Simulation summary

A (10-1) slab of K4ZnSe3 (P21/m, No. 11) was studied in r²SCAN+rVV10, where its surface energy equals 0.29 J/m2.
A (203) slab of ordered TiGa0.5Al0.5 (P4/mmm, No. 123) was studied in DFT (r2SCAN), where its surface energy equals 1.90 J/m2.